{"compound": "RaSrSTe", "space_group": "R3m, No. 160", "method": "DFT (PBEsol)", "E_f [eV per atom]": -1.85}
{"compound": "Zn2In2S2Se3", "space_group": "P-3m1", "method": "r2SCAN+D3(BJ)", "elastic stiffness c13 [GPa]": 16.55, "elastic stiffness c33 [GPa]": 59.12, "elastic stiffness c44 [GPa]": 11.65, "VRH Poisson's ratio": 0.306}